Calculated properties

compound	space group	functional	heat of formation [eV per atom]
tetragonal Na<sub>5</sub>Gd<sub>4</sub>Si<sub>4</sub>O<sub>16</sub>F	I-4	DFT (r2SCAN)	-3.15